[LDA] ZrTaWC3 (P-3m1, #164), ordering with P-3m1 symmetry, 0% of pairs unlike (remark: doubtful: it includes the strain energy of another functional's geometry): ΔE relative to the P3m1 configuration = 23.56 meV atom⁻¹
[PBEsol] ordered Cd0.5Zn0.5Se0.5Te0.25S0.25 (P3, #143): ΔE relative to the P3m1 configuration = -19.63 meV atom⁻¹, mh* (harmonic average over directions) = 0.234 m_0